Cs2InBiBr6 (Fm-3m), -2% biaxial strain in the (001) plane | DFT-r2SCAN | hole effective mass (harmonic mean over directions) 0.051 mₑ | energy relative to the unstrained structure 5.248 meV atom⁻¹ | ⟨σ∥⟩ (tension positive) -1.028 GPa
ScGaBr6 (Fm-3m) | DFT-HSE06 (remark: doubtful) | hole effective mass (harmonic mean over directions) 1.001 mₑ